Calculations on orthorhombic Ca-Mg-Au compound CaMgAu (Pnma) with DFT (r2SCAN) yield a ρ_calc of 6.15 g/cm3, a ΔE vs. competing phases of -47 meV per atom, an E_coh of 3.09 eV atom⁻¹ and a Fermi-level density of states of 0.47 per eV per atom.

Calculations on cubic NaBaAlH₆ (sodium barium aluminum hydride) (F4̄3m) with DFT (r2SCAN) yield a ρ_calc of 2.83 g/cm3, a ΔE vs. competing phases of 4 meV per atom and an E_coh of 2.71 eV atom⁻¹.